DFT results

crystal; space group; system; method; net spin moment of the cell [μB]; largest spin moment on one atom [μB]
HfZr3O8; Amm2; substitutional Nb on the Zr site (site 2 of 2), 1 of 6 replaced; DFT (PBE); 1; 0.710